Calculated properties

CaP2N4 (Ama2) was studied in HSE06, where its calculated direct gap E$_{g}$^dir equals 6.03 eV.

Within r2SCAN, KTa(PO$_{4}$)$_{2}$ (C2/m) is found to have a calculated direct gap E$_{g}$^dir of 3.97 eV.